With SevenNet-l3i5 (machine-learned potential), we obtain for Ge_{Al} (site 2 of 5) in GaAl₅N₆ [#8] (1/10 substitution) a substitutional energy of 4.01 eV.